Compound; Space group; System; Theory; Remark; Result
ordered In0.5Al0.5YN2; I-4; -; r²SCAN; doubtful; hole effective mass (harmonic mean over directions) 2.151 m_0
CdPb6Se7; I4/mmm; -1% (110) biaxial strain; r²SCAN; -; computed band gap 0.7 eV
GaAuSe2; R-3m; in the AuAlSe2 lattice; optB88-vdW; -; density of states N(E) averaged over approximately E_F ± 0.2 eV 0.070 states/eV per atom
RuIr7; P-6m2; -; PET-OMAD-S (machine-learned potential); -; volume 14 Å³ per atom